First-principles data

[DD-r2SCAN] HfO2 [Pca21], substitutional tantalum impurity at the hafnium site, total spin moment of 1 μB in the 0 charge state and 2 μB in the -1 charge state (remark: such barriers missed their lab check, and real ones can be far lower): classical barrier for electron capture at charge state 0 (configuration-coordinate diagram) = 0.09 eV, Marcus electron-capture barrier, q = 0 = 0.06 eV
[DD-r2SCAN] alpha-quartz SiO2 [P3221], vacancy of Si, net spin 0 μB at charge -2 and 1 μB at charge -3 (remark: a lower electronic state was found; an unsure charge correction; one vibration describes it poorly; such barriers missed their lab check, and real ones can be far lower): classical barrier for electron capture at charge state -2 (configuration-coordinate diagram) = 0.10 eV, Marcus electron-capture barrier, q = -2 = 0.06 eV
[HSE] ZnGaInO4 [P2/m], substitutional nitrogen impurity at the oxygen site, cation-ordered structure, O site coordinated by 2 Ga + 2 Zn, average distance 1.99 Å, total magnetic moment 2 μB for q = +1 and 1 μB for q = 0, metastable configuration for q = 0 (remark: one charge is never the lowest (negative U); such barriers missed their lab check, and real ones can be far lower): classical barrier for electron capture at charge state +1 (configuration-coordinate diagram) = 0.46 eV, Marcus electron-capture barrier, q = +1 = 0.65 eV, Marcus-theory energy barrier to hole capture, initial charge 0 = 0.00 eV
[HISS] wurtzite GaN [P63mc], substitutional tin impurity at the gallium site next to a vacancy on the gallium sublattice, total spin moment of 2 μB in the 0 charge state and 1 μB in the -1 charge state (remark: from an extrapolated curve; such barriers missed their lab check, and real ones can be far lower): classical barrier for electron capture at charge state 0 (configuration-coordinate diagram) = 0.59 eV, classical hole capture barrier at charge -1 from the configuration coordinate diagram = 0.73 eV
[HISS] α-Al2O3, substitutional phosphorus impurity at the oxygen site, total spin moment of 0 μB in the +5 charge state and 1 μB in the +4 charge state (remark: it has rearranged away from the named sites; an unsure charge correction; such barriers missed their lab check, and real ones can be far lower): classical hole capture barrier at charge +4 from the configuration coordinate diagram = 0.31 eV, Marcus-theory energy barrier to hole capture, initial charge +4 = 0.31 eV
[HSE] diamond cubic Si [Fd-3m], substitutional vanadium impurity, total spin moment of 1 μB in the 0 charge state and 2 μB in the -1 charge state (remark: the spin is unsure; such barriers missed their lab check, and real ones can be far lower): classical hole capture barrier at charge -1 from the configuration coordinate diagram = 0.24 eV, Marcus-theory energy barrier to hole capture, initial charge -1 = 0.23 eV
[r²SCAN] beta-Si3N4, substitutional carbon impurity at the silicon site next to an interstitial hydrogen atom, overall spin moment 1 μB when the defect charge is 0, 0 μB when it is -1, metastable arrangement when it is 0 (remark: it has rearranged away from the named sites; one charge is never the lowest (negative U); such barriers missed their lab check, and real ones can be far lower): classical barrier for electron capture at charge state 0 (configuration-coordinate diagram) = 2.18 eV, Marcus-theory energy barrier to hole capture, initial charge -1 = 0.04 eV
[HSE] 4H-SiC, substitutional boron impurity at the silicon site next to a vacancy on the carbon sublattice, C_h–Si_k site pair, total magnetization 1 μ_B (q = 0) and 0 μ_B (q = -1) (remark: such barriers missed their lab check, and real ones can be far lower): classical barrier for electron capture at charge state 0 (configuration-coordinate diagram) = 0.01 eV, Marcus electron-capture barrier, q = 0 = 0.00 eV